Computed values

With r2SCAN on r2SCAN+rVV10 geometries, we obtain for Sc substituting for Ga paired with an N vacancy at the 180° domain wall on (21-30) in wurtzite GaN (IDB* wall with one kink per 2.5 unit cells, moving by kink propagation, q = +1, defect sites (0.333, 0.667, 0) and (0.333, 0.667, -0.5) in the non-polar parent cell, wall area per defect 87 Å²) (remark: not checked against measurements; uncorrected for its images' field, which can attract the wall) a barrier for the wall to step through the defect (easier direction) of 0.556 eV, a barrier for the wall to step through the defect (harder direction) of 0.565 eV, a highest overall climb for the wall to pass the defect (easier direction) of 1.552 eV and a highest overall climb for the wall to pass the defect (harder direction) of 1.588 eV.